With DFT-r2SCAN, we obtain for Hg2Mo2As3PSe4 (space group Pm, no. 6) a high-frequency dielectric constant ε∞ (r2SCAN) of 14.26.
Calculations on Cs3KRe2N6 (space group Aem2) with DFT-r2SCAN yield a high-frequency dielectric constant ε∞ (r2SCAN) of 4.24.
With DFT-r2SCAN, we obtain for SnV2O7 (space group Pa-3, no. 205) a high-frequency dielectric constant ε∞ (r2SCAN) of 3.47.
With DFT-r2SCAN, we obtain for Rb2SnTe4 (space group C2/m, no. 12) a high-frequency dielectric constant ε∞ (r2SCAN) of 6.48.